Simulation summary

the study of a defect (r²SCAN, against HSE06's band edges) predicts that As incorporated on the Se sublattice in Cu2BaGeSe4 (space group P3_121, No. 152) has an E_f(defect) at EF = (EV + EC)/2 for the most favorable chemical potentials of 0.89 eV and an E_peak of the acceptor emission of 0.70 eV.

the study of a defect (r²SCAN, against HSE06's band edges) predicts that Cd on In's site in Ag2InAlO4 (space group P-3m1) has an E_f(defect) at EF = (EV + EC)/2 for the most favorable chemical potentials of 0.93 eV.

the study of a defect (r²SCAN+rVV10, against HSE06's band edges) predicts that the H interstitial in AlGa3Cu4Te8 (space group P-4, No. 81) has an E_f(defect) at EF = (EV + EC)/2 for the most favorable chemical potentials of 1.70 eV.

the study of a defect (r²SCAN+rVV10, against HSE06's band edges, with one trapped carrier's self-interaction removed) gives Li incorporated on the Mg sublattice in Ga2Mg2Te2S3 (space group P-3m1, No. 164) an E_f(defect) at EF = (EV + EC)/2 for the most favorable chemical potentials of 0.88 eV.